hydroxylated monoclinic HfO2(-111) surface (2.3 terminal OH/nm², 2.3 bridging OH/nm²), C atom (bonded to 3 H and Zn) of intact adsorbed ZnMe2, at a coverage of 0.76/nm² by PBEsol ΔSCF on r2SCAN+rVV10 geometries (remark: not checked against measurements) -> core-level C 1s binding-energy shift (relative to C bonded to 3 H and Zn in gaseous ZnMe2) -1.17 eV